Computed values

According to LDA, the (001) surface of RhAsTe (P213) (12.3 Å film) (remark: doubtful: it includes the strain energy of another functional's geometry) has an E_surf of 1.14 J/m2.
According to r2SCAN, a (100) thin film of Au₂InSn (~8 Å slab cut parallel to the {11-20} planes of the hexagonal parent structure) has a work function Φ of 4.45 eV.
At the r2SCAN level, the Ca₈Rh (111) surface (Fm3̄m, no. 225) (12.7 Å thick film) shows an average nearest-neighbor distance ⟨d_NN⟩ of 2.994 Å, a slab thickness d between the centres of the outermost atoms of 9.538 Å and a minimum distance between any two atoms of 2.709 Å.
At the PBEsol+DMFT level, the (001) face of CuZrF₆ (copper(II) hexafluorozirconate) (C2/m, no. 12) (12.4 Å thick film) shows a calculated energy gap of 6.46 eV.
At the PBEsol level, an indium substitutional on gallium (13-fold site) in BaPtPd₂Ga₄ (R3̄m, no. 166) (1-in-16 replacement) shows a mean density of states in a window of roughly ±0.4 eV centred on E_F of 0.393 states/eV per atom.
At the BLYP level, Sc substituting for Ta (site 2 of 2) in Ta4VMoC4 (P-1) (1 in 12) (remark: doubtful: it includes the strain energy of another functional's geometry) shows a substitution energy E_sub of -0.50 eV.
According to r²SCAN-L, a neutral hafnium-on-platinum antisite defect in HfTiPtS₆ (P3m1, no. 156) (36-site supercell, all Δμ = 0 relative to the elemental phases) (remark: doubtful: it includes the strain energy of another functional's geometry) has a formation enthalpy of -3.32 eV.
At the MEAM (force field) level, Co₄Cu (R3̄m, no. 166) shows a c44 of 65.56 GPa, a VRH Poisson's ratio of 0.325, a polycrystalline longitudinal sound velocity of 5.797 km/s, a S-wave velocity of the polycrystalline material of 2.950 km/s and a Debye temperature (elastic) of 439.2 K.